- ZrMo2O8 in P-3m1, +2% uniaxial strain along [1-100], other dimensions held: AK13 (remark: doubtful) hole conductivity effective mass (directional harmonic mean) 5.458 m₀
- MgCd3TeSe3 in No. 160: r²SCAN hole conductivity effective mass (directional harmonic mean) 0.324 m₀
- Hg3GeO4 in No. 1, ε_biax = -1.5% in the (100) plane: LDA hole conductivity effective mass (directional harmonic mean) 1.188 m₀
- HfSnS2Se2 in No. 164: vdW-DF-cx (remark: doubtful: the gap is so narrow that the bands may be inverted) hole conductivity effective mass (directional harmonic mean) 0.271 m₀
- CaLa2O4 in No. 227: TPSS hole conductivity effective mass (directional harmonic mean) 2.374 m₀
- magnesium carbodiimide (MgCN2) in No. 166, ε_biax = -1% in the (11-20) plane: LDA hole conductivity effective mass (directional harmonic mean) 1.147 m₀, energy relative to the unstrained structure 2.048 meV per atom, direction-averaged in-plane stress σip (positive for tension) -3.180 GPa
- WCl6 in R-3, at 6 GPa: rev-vdW-DF2 hole conductivity effective mass (directional harmonic mean) 0.579 m₀
- Hg2GeSe4 in I-42m: GLLB-SC hole conductivity effective mass (directional harmonic mean) 0.255 m₀
- Cs2SeI6 in No. 225: PBEsol (remark: doubtful) hole conductivity effective mass (directional harmonic mean) 0.716 m₀
- MgZnPbTiO6 in No. 146: r²SCAN+rVV10 hole conductivity effective mass (directional harmonic mean) 1.952 m₀
- tetraphosphorus nonasulfide (P4S9) in No. 14, +2% strain along the [100] axis, no transverse cell relaxation: r²SCAN+D3(BJ) (remark: doubtful) hole conductivity effective mass (directional harmonic mean) 3.005 m₀
- indium orthovanadate (InVO4) in No. 63, ε_biax = +3% in the (001) plane: r²SCAN (remark: doubtful) hole conductivity effective mass (directional harmonic mean) 2.008 m₀
- CuInSi2O6 in No. 146, ε_biax = +0.5% in the (0001) plane: r²SCAN (remark: doubtful) hole conductivity effective mass (directional harmonic mean) 4.371 m₀
- RbNbP2O8 in No. 12: r²SCAN (remark: doubtful) hole conductivity effective mass (directional harmonic mean) 3.443 m₀
- C10H4Br2N4S4 in No. 14, at 3 GPa: r²SCAN+rVV10 hole conductivity effective mass (directional harmonic mean) 1.036 m₀
- Al3B2As5 in No. 119: PBEsol hole conductivity effective mass (directional harmonic mean) 0.256 m₀